Simulation summary

1. amorphous LaAlO₃ network, reaction La-O + H2O → La-OH + H-O of one molecule with one La-O bond, at one 2.5 Å bond picked for a low transition state, with the attacked La bonded to 6 O, and the leaving O to 1 Al and 3 La at angles of 91°, 111° and 141° to the bond, with the molecule beside it, before it reacts: r²SCAN+rVV10 (remark: a learned potential made the glass; other bonds change too) distance from the attacked La to the leaving O 2.99 Å, distance from the attacked La to the molecule's O 2.52 Å, distance from the molecule's O to the transferred H 1.01 Å, distance from the leaving O to the transferred H 1.69 Å
2. amorphous La₂Si₂O₇ network, reaction La-O + H2O → La-OH + H-O of one molecule with one La-O bond, at one 2.75 Å bond picked for a low transition state, with the attacked La bonded to 8 O, and the leaving O to 1 Si and 2 La at angles of 92° and 98° to the bond, in the product: r²SCAN+rVV10 (remark: a learned potential made the glass; other bonds change too; the attacked bond doesn't fully break; the product is barely a minimum) distance from the attacked La to the leaving O 3.18 Å, distance from the attacked La to the molecule's O 2.78 Å, distance from the molecule's O to the transferred H 1.53 Å, distance from the leaving O to the transferred H 1.04 Å